| crystal | space group | case | functional | result |
|---|---|---|---|---|
| MgCd2Zn2S5 | Imm2 | +0.5% biaxial strain in the (001) plane | PET-OMat-S (machine-learned potential) | strain energy 0.226 meV atom⁻¹; mean biaxial stress (tension positive) 0.313 GPa |
| In5P2As2Sb | Cm | +1.6% uniaxial strain along [100], other dimensions held | DFT-PBEsol | strain energy 2.276 meV atom⁻¹; uniaxial normal stress (compression negative) 1.603 GPa |